Computed values

With PBEsol, we obtain for Zr2HfLi (Pmm2, No. 25) a distance from Hf to its farthest first-shell neighbor of 3.219 Å.
Calculations on NiAg2In (P3m1) (at 8 GPa) with RPBE yield a V/N of 16.8 Å3/atom.